compound; space group; system; method; remark; calculated E_g [eV]
rhombohedral H1 Nb1 S1 Se1; R3m; -4.5% axial strain along [11-20] at fixed cross-section; r2SCAN meta-GGA; -; 1.6
rhombohedral Ni4 Ta1; R-3m; -; WC; -; 0.0
triclinic C₁₄H₁₂CoN₂O₁₀; P-1; under an applied pressure of 2 GPa; LC-ωPBE; -; 7.8
UIr2Ge2; I4/mmm; +3% biaxial strain in the (001) plane, other dimensions held; v2-sregTM; not the ground state; 0.0